Computed values

r2SCAN predicts that MoLaN$_{3}$ (#161) has a volume of 13.1 Å^3/atom.